Formula; Case; Theory; Remark; Molecular adsorption energy, E(surface + molecule) − E(surface) − E(molecule) [eV]
bare (100) face of TiN; 2,2,6,6-tetramethyl-3,5-heptanedione (enol) adsorbed, 1.78 nm² cell; rev-vdW-DF2//r²SCAN+rVV10; not checked against measurements; -1.81